Calculated properties

We ran DD-RSH-CAM on a substitutional Ni atom (Ni_Si) in Si-I and found that its minimum Ni–Si interatomic distance in charge state 0 is 2.37 Å, its off-center displacement of Ni (charge state 0) is 0.20 Å, its minimum Ni–Si interatomic distance in charge state -1 is 2.35 Å and its off-center displacement of Ni (charge state -1) is 0.17 Å.